BaPdSn (001) surface (space group P2_13), 10.6 Å film; r2SCAN meta-GGA; mean density of states in a window of roughly ±0.2 eV centred on E_F 0.584 states/eV per atom
Pt6Cu5Al (010) surface (space group Cmmm), 11.7 Å film; r2SCAN+SOC; mean density of states in a window of roughly ±0.2 eV centred on E_F 0.489 states/eV per atom
Rb3PoH (space group R-3m), neutral Rb interstitial, 35-atom cell, from the pure elements; DFT-LDA (remark: doubtful: it includes the strain energy of another functional's geometry); defect formation energy 2.11 eV
Ba2CuZnO4 (space group P4/mmm), neutral H interstitial (H_i), 32-atom cell; vdW-DF2; mean density of states in a window of roughly ±0.4 eV centred on E_F 0.322 states/eV per atom
PtCoO2 delafossite; DFT-LDA; mean density of states in a window of roughly ±0.4 eV centred on E_F 0.305 states/eV per atom
Hf2Ru (110) surface (space group P4/mmm), 4.5 Å film; PBEsol+DMFT; largest local d moment surviving at long times in the paramagnet 0.061 Bohr magnetons; maximum short-time (τ = 0) d-shell moment 1.487 Bohr magnetons; effective mass enhancement 1.030
YRh4Ge2 (space group P4_2/mnm); TM; mean density of states in a window of roughly ±0.4 eV centred on E_F 0.677 states/eV per atom
SrVZnF6 (space group P312), neutral F vacancy (Vac_F), 27-atom cell; BLYP; calculated largest spacing between adjacent energy levels near the Fermi level 1.340 eV; calculated energy gap between occupied and unoccupied states 0.000 eV
Na2TiTeO6 (space group R-3); DFT (PBEsol); elastic constant C13 84.47 GPa; elastic constant C33 265.0 GPa; elastic constant C44 57.40 GPa; Poisson's ratio (Voigt–Reuss–Hill average) 0.277; isotropic aggregate V_P 7.327 km/s; speed of sound (shear waves, polycrystal) 4.070 km/s
Ag8SeTe3 (space group P1), neutral Ag vacancy (VAg) (next to 3 Ag and 3 Te), 24-atom cell, from the pure elements; r2SCAN meta-GGA; defect formation energy 0.47 eV
As2OS2 (space group P1), neutral As vacancy (VAs) (site 4 of 4), 30-atom cell; r2SCAN+rVV10; calculated largest spacing between adjacent energy levels near the Fermi level 1.190 eV; calculated energy gap between occupied and unoccupied states 0.333 eV
NpCuPO (space group P4/nmm); r2SCAN+SOC; magnetic moment per atom 0.73 μB/atom
Ga4BAs3Sb2 (11-20) surface (space group R3m), 6.0 Å film; r2SCAN+SOC; surface energy γ 0.69 J/m²
Sn3Ge4S3Te4 (space group Cm), As substituting for Te (site 1 of 4), 8.33% As; r2SCAN meta-GGA; unit cell dimension a 7.794 Å; b 4.151 Å; cell length c 23.78 Å; mean dopant-site bond length (CN = 6) 2.841 Å; relative change in mean atomic volume -1.213 %
CuZn2P2O8 (001) surface (space group P-1), 12.3 Å film; vdW-DF-C09; magnetic moment per atom 0.08 μB/atom
Fe3Pt6Mn2Ni (space group C2/m); DFT (PBEsol) (remark: not the ground state); mean density of states in a window of roughly ±0.4 eV centred on E_F 1.003 states/eV per atom; degree of spin polarisation around E_F -23.29 %; Hill-averaged shear modulus G_H 97.95 GPa; VRH Young's modulus 255.1 GPa; maximum zone-centre phonon frequency ω_max of the modelled cell 258.2 1/cm; largest local magnetic moment (spin contribution) 3.254 Bohr magnetons